Calculated properties

## AlNi₃ (I4/mmm, no. 139)
SevenNet-0 (machine-learned potential) results
shear modulus (Hill average): 55.39 GPa
Young's modulus (Hill average): 150.7 GPa
energy relative to the Pm-3m structure: 23.78 meV/atom
Poisson's ratio (Hill average): 0.360
longitudinal speed of sound in a polycrystal: 5.841 km/s
transverse speed of sound in a polycrystal: 2.731 km/s
observed: AlNi3 (Pm-3m): Young's modulus = 203.1 GPa (polycrystal, 298 K), Poisson's ratio = 0.305 (polycrystal, 298 K); AlNi3 (γ', Pm-3m): shear modulus = 77 GPa (polycrystalline average)

## K₂MnS₂ (Ibam, no. 72), +1.5% axial strain in the [100] direction
PBEsol+U results
magnetic moment: 1.00 μB per atom

## Ag₂Se₂SnTe₂Zn (C2, no. 5)
r²SCAN results
mean distance from the Sn site to its 4 nearest neighbours: 2.688 Å

## InLa₄SbSe₂ (P2/m, no. 10)
SevenNet-l3i5 (machine-learned potential) results
remark: without LO-TO splitting
highest zone-center phonon: 145 cm⁻¹

## PdTe (F4̄3m, no. 216)
r²SCAN results
density: 7.216 g/cm³
mean distance to the nearest neighbour: 2.596 Å
lattice constant a: 5.995 Å
shortest distance from Pd to another atom: 2.596 Å
observed: PdTe (kotulskite, nickeline type, P63/mmc): density = 9.18 g/cm³

## Se₁₂Ti₃Zr (Cm, no. 8), +1% axial strain in the [100] direction
r²SCAN+D3(BJ) results
calculated smallest direct gap: 0.406 eV

## Co₅Si₃U (P4/mmm, no. 123), +1.5% equibiaxial strain in (001)
HISS results
density of states within about 0.2 eV of the Fermi level: 0.295 states/eV per atom
spin polarisation near the Fermi level: -11.30 %
largest spin moment on one atom: 2.153 μB

## AsNb₂Ni (P2₁/m, no. 11)
GGA-PBEsol results
remark: without LO-TO splitting
highest zone-center phonon: 315 cm⁻¹

## HfS₃SeTi (Pm, no. 6), +1% equibiaxial strain in (100)
r²SCAN+D3(BJ) results
calculated band gap: 0.45 eV

## CoCrSb (Pnma, no. 62)
GGA-PBEsol results
formation energy: 0.19 eV per atom

## S₃Se₂Sn₃Te (P3m1, no. 156)
HSE06+D3(BJ) results
density of states within about 0.2 eV of the Fermi level: 0.098 states/eV per atom

## Co₄Ni (Immm, no. 71), +0.8% equibiaxial strain in (100)
BEEF-vdW results
volume: 11.1 Å³ per atom

## PtS₄Zr (P2/m, no. 10)
r²SCAN+D3(BJ) results
shortest distance from Pt to its first shell of neighbours: 2.418 Å
longest distance from Pt to its first shell of neighbours: 2.436 Å

## Co₄Ge (C2/c, no. 15), treated as non-magnetic
HSE06 results
remark: doubtful: it includes the strain energy of another functional's geometry
energy relative to the ferromagnetic start: 954.2 meV per Co atom

## Br₆Li₂Pd (R3̄, no. 148)
HSE12 results
calculated smallest direct gap: 2.419 eV

## P₆Sr (Fddd, no. 70)
PBEsol+D3(BJ) results
volume: 18.9 Å³ per atom